Q: What does r2SCAN give for rhombohedral Ca4 N3 Sc1 in R-3m, No. 166?
A: The minimum plasma frequency over polarization directions is 0.35 eV, the ratio of the second-largest to the largest principal plasma energy is 1, the solar-weighted absorptance of a planar surface is 69 %, the visible light transmittance of a film 10 nm thick is 71 %, the −Re(ε)/Im(ε) at a wavelength of 633 nm is 0.00 and the R(633 nm) is 18 %.

Q: What does PBEsol give for rhombohedral Al15 Ca4 Ho1 in R-3m, No. 166 (wavelength: 532, thickness: 10)?
A: The minimum plasma frequency over polarization directions is 4.94 eV, the ratio of the second-largest to the largest principal plasma energy is 0.96, the R(532 nm) is 77 %, the −Re(ε)/Im(ε) at a wavelength of 532 nm is 1.04, the CIELAB L* is 90 and the a* is -3.

Task: estimate the r2SCAN result for orthorhombic Lu1 Se2 in Immm, No. 71.
Answer: minimum plasma frequency over polarization directions 0.82 eV, ratio of the second-largest to the largest principal plasma energy 0.33, solar-weighted absorptance of a planar surface 59 %, −Re(ε)/Im(ε) at a wavelength of 1064 nm 1.12, R(1064 nm) 45 % and 1064 nm reflectivity contrast between light polarizations 65 points

Q: What does r2SCAN give for LiTi2O4 spinel?
A: The minimum plasma frequency over polarization directions is 2.18 eV, the ratio of the second-largest to the largest principal plasma energy is 1, the solar-weighted absorptance of a planar surface is 76 %, the visible light transmittance of a film 10 nm thick is 98 %, the −Re(ε)/Im(ε) at a wavelength of 633 nm is 0.00 and the R(633 nm) is 3 %.

Task: estimate the r2SCAN result for 3R-NbS2 in R3m.
Answer: minimum plasma frequency over polarization directions 0.59 eV, ratio of the second-largest to the largest principal plasma energy 1, solar-weighted absorptance of a planar surface 69 %, visible light transmittance of a film 10 nm thick 68 %, −Re(ε)/Im(ε) at a wavelength of 633 nm 0.00 and R(633 nm) 25 %

Q: What does r2SCAN give for orthorhombic Bi1 Ca1 Li6 Sn2 in Immm, No. 71?
A: The minimum plasma frequency over polarization directions is 3.20 eV, the ratio of the second-largest to the largest principal plasma energy is 0.84, the solar-weighted absorptance of a planar surface is 52 %, the visible light transmittance of a film 10 nm thick is 79 %, the −Re(ε)/Im(ε) at a wavelength of 633 nm is 0.00 and the R(633 nm) is 19 %.

Q: What does r2SCAN give for trigonal Mg14 N9 O12 Ti7 in P3m1, No. 156?
A: The minimum plasma frequency over polarization directions is 0.00 eV, the ratio of the second-largest to the largest principal plasma energy is 1, the solar-weighted absorptance of a planar surface is 58 %, the visible light transmittance of a film 200 nm thick is 19 %, the −Re(ε)/Im(ε) at a wavelength of 555 nm is 0.00 and the R(555 nm) is 7 %.

Task: estimate the r2SCAN result for cubic Bi1 Li8 Na4 Sn3 in Pm-3m, No. 221.
Answer: minimum plasma frequency over polarization directions 3.86 eV, ratio of the second-largest to the largest principal plasma energy 1, solar-weighted absorptance of a planar surface 51 %, visible light transmittance of a film 10 nm thick 85 %, −Re(ε)/Im(ε) at a wavelength of 633 nm 0.00 and R(633 nm) 6 %

Q: What does r2SCAN give for tetragonal Ag1 Cl2 in I4_1/amd, No. 141?
A: The minimum plasma frequency over polarization directions is 0.91 eV, the ratio of the second-largest to the largest principal plasma energy is 1, the solar-weighted absorptance of a planar surface is 43 %, the visible light transmittance of a film 10 nm thick is 69 %, the −Re(ε)/Im(ε) at a wavelength of 633 nm is 0.50 and the R(633 nm) is 59 %.

Q: What does r2SCAN give for Nd14Bi6O15 in P-4m2?
A: The minimum plasma frequency over polarization directions is 0.01 eV, the ratio of the second-largest to the largest principal plasma energy is 1, the solar-weighted absorptance of a planar surface is 52 %, the visible light transmittance of a film 10 nm thick is 94 %, the −Re(ε)/Im(ε) at a wavelength of 633 nm is 0.00 and the R(633 nm) is 50 %.

Task: estimate the r2SCAN+rVV10 result for cubic Hf4 Mn1 S8 in F-43m, No. 216 (wavelength: 555, thickness: 200).
Answer: minimum plasma frequency over polarization directions 2.64 eV, ratio of the second-largest to the largest principal plasma energy 1, R(555 nm) 21 %, −Re(ε)/Im(ε) at a wavelength of 555 nm 0.00, CIELAB L* 53 and a* -1

Task: estimate the r2SCAN result for tetragonal Al2 Cu13 S16 Sn1 in I-42m, No. 121.
Answer: minimum plasma frequency over polarization directions 2.67 eV, ratio of the second-largest to the largest principal plasma energy 0.99, solar-weighted absorptance of a planar surface 51 %, visible light transmittance of a film 200 nm thick 8 %, −Re(ε)/Im(ε) at a wavelength of 555 nm 0.00 and R(555 nm) 6 %

Task: estimate the r2SCAN result for Ba4Bi3CdO12 in R-3c (wavelength: 555, thickness: 200).
Answer: minimum plasma frequency over polarization directions 2.40 eV, ratio of the second-largest to the largest principal plasma energy 0.96, optical transmission window width above the lowest-energy plasmon 0.95 eV, R(555 nm) 18 %, −Re(ε)/Im(ε) at a wavelength of 555 nm 0.00 and CIELAB L* 48

Task: estimate the r2SCAN result for cubic Ba3 Bi4 O12 in Im-3m, No. 229.
Answer: minimum plasma frequency over polarization directions 3.12 eV, ratio of the second-largest to the largest principal plasma energy 1, solar-weighted absorptance of a planar surface 61 %, visible light transmittance of a film 10 nm thick 84 %, −Re(ε)/Im(ε) at a wavelength of 633 nm 0.00 and R(633 nm) 7 %

Q: What does r2SCAN give for B19 WIr (wavelength: 1000, thickness: 10)?
A: The minimum plasma frequency over polarization directions is 6.26 eV, the ratio of the second-largest to the largest principal plasma energy is 0.97, the R(1000 nm) is 58 %, the −Re(ε)/Im(ε) at a wavelength of 1000 nm is 0.08, the CIELAB L* is 76 and the a* is -2.

Task: estimate the r2SCAN+rVV10 result for cubic Ca1 Te4 Y3 in Pm-3m, No. 221.
Answer: minimum plasma frequency over polarization directions 5.01 eV, ratio of the second-largest to the largest principal plasma energy 1, solar-weighted absorptance of a planar surface 49 %, visible light transmittance of a film 200 nm thick 12 %, −Re(ε)/Im(ε) at a wavelength of 555 nm 0.00 and R(555 nm) 6 %

Task: estimate the r2SCAN+rVV10 result for B1 LuTe.
Answer: minimum plasma frequency over polarization directions 6.21 eV, ratio of the second-largest to the largest principal plasma energy 1, solar-weighted absorptance of a planar surface 40 %, visible light transmittance of a film 10 nm thick 63 %, −Re(ε)/Im(ε) at a wavelength of 633 nm 0.72 and R(633 nm) 52 %

Task: estimate the PBEsol result for orthorhombic Cu1 Pr2 Sn4 in Pnma, No. 62 (wavelength: 633, thickness: 10).
Answer: minimum plasma frequency over polarization directions 2.66 eV, ratio of the second-largest to the largest principal plasma energy 0.94, R(633 nm) 58 %, −Re(ε)/Im(ε) at a wavelength of 633 nm 0.09, CIELAB L* 80 and a* 0.00

Q: What does r2SCAN give for tetragonal Ca2 Na7 Pd1 in P4/nmm, No. 129?
A: The minimum plasma frequency over polarization directions is 4.33 eV, the ratio of the second-largest to the largest principal plasma energy is 1, the solar-weighted absorptance of a planar surface is 12 %, the visible light transmittance of a film 10 nm thick is 75 %, the −Re(ε)/Im(ε) at a wavelength of 633 nm is 5.93 and the R(633 nm) is 90 %.

Task: estimate the r2SCAN result for hexagonal K1 S2 Sn1 in P6_3/mmc, No. 194 (wavelength: 633, thickness: 10).
Answer: minimum plasma frequency over polarization directions 1.24 eV, ratio of the second-largest to the largest principal plasma energy 1, optical transmission window width above the lowest-energy plasmon 0.94 eV, R(633 nm) 19 %, −Re(ε)/Im(ε) at a wavelength of 633 nm 0.00 and CIELAB L* 56

Task: estimate the r2SCAN result for trigonal N18 Sc8 Ti9 Zn1 in P-31m, No. 162.
Answer: minimum plasma frequency over polarization directions 2.61 eV, ratio of the second-largest to the largest principal plasma energy 1, solar-weighted absorptance of a planar surface 49 %, visible light transmittance of a film 10 nm thick 72 %, −Re(ε)/Im(ε) at a wavelength of 633 nm 0.00 and R(633 nm) 18 %

Q: What does r2SCAN give for AlTi4N5 in P3m1 (wavelength: 800, thickness: 10)?
A: The minimum plasma frequency over polarization directions is 0.00 eV, the ratio of the second-largest to the largest principal plasma energy is 1, the R(800 nm) is 91 %, the −Re(ε)/Im(ε) at a wavelength of 800 nm is 5.01, the CIELAB L* is 79 and the a* is 8.

Task: estimate the r2SCAN result for rhombohedral Cu3 S8 Zn1 in R-3, No. 148.
Answer: minimum plasma frequency over polarization directions 3.32 eV, ratio of the second-largest to the largest principal plasma energy 1, solar-weighted absorptance of a planar surface 60 %, visible light transmittance of a film 10 nm thick 82 %, −Re(ε)/Im(ε) at a wavelength of 633 nm 0.00 and R(633 nm) 9 %

Task: estimate the r2SCAN result for tetragonal Cl1 Cu2 S1 in I-42d, No. 122.
Answer: minimum plasma frequency over polarization directions 2.19 eV, ratio of the second-largest to the largest principal plasma energy 0.65, solar-weighted absorptance of a planar surface 63 %, visible light transmittance of a film 200 nm thick 7 %, −Re(ε)/Im(ε) at a wavelength of 555 nm 0.00 and R(555 nm) 16 %